First-principles data

tetragonal Pd₂Ti [I4/mmm], -2% uniaxial strain along [001] by DFT (r2SCAN) -> lowest ω_opt(Γ) (< 0 if imaginary) 141.4 cm⁻¹
ZnSiN2 [P3m1], +1.5% uniaxial strain along [11-20] by DFT (PBEsol) -> lowest ω_opt(Γ) (< 0 if imaginary) 161.5 cm⁻¹